Simulation summary

PBEsol on HSE06 geometries predicts that barium at the hafnium position in monoclinic hafnium oxide (charge -1, spin 1/2, about C1 symmetry, nucleus: O with 1 O at 2.04 Å and 4 Hf at 2.12 to 2.75 Å, with the most spin) (remark: this charge is never the stable one) has an isotropic ¹⁷O HFCC of -62.2 MHz, a ¹⁷O anisotropic hfi parameter (A∥ − a)/2 of -75.0 MHz, a ¹⁷O CQ of -6.21 MHz and a spin density integrated over the atom's Voronoi cell of 0.469 electrons.

PBEsol on HSE06 geometries gives Ni on Zr's site in monoclinic ZrO2 [P21/c] (charge +2, spin 1, about C1 symmetry, nucleus: O with 1 Ni at 1.86 Å and 2 Zr at 2.11 to 2.17 Å, 2.59 Å from the atom with the most spin) (remark: a lower, rearranged state exists) an isotropic ¹⁷O HFCC of -3.02 MHz, a ¹⁷O anisotropic hfi parameter (A∥ − a)/2 of -5.17 MHz, a ¹⁷O CQ of -6.87 MHz and a spin density integrated over the atom's Voronoi cell of 0.059 electrons.